| compound | symmetry | system | method | result |
|---|---|---|---|---|
| Ta6C2N | P312 | (11-20) surface, 10.8 Å film | r2SCAN meta-GGA | work function Φ 3.65 eV |
| TiNiSi2 | P4/mmm | Pd substituting for Ni, 1 in 8 | r²SCAN+rVV10 | D(E) averaged from about 0.4 eV below to about 0.4 eV above E$_F$ 0.482 states/eV per atom |
| double perovskite Cs$_2$AgInF$_6$ | Fm$\bar{3}$m, no. 225 | (110) slab, 12.7 Å film | DFT-LDA | calculated minimum direct energy gap 1.894 eV |
| Si3CGe2 | P3m1 | Bi substituting for Ge (site 1 of 2), 1 in 8 | SCAN | D(E) averaged from about 0.4 eV below to about 0.4 eV above E$_F$ 0.161 states/eV per atom |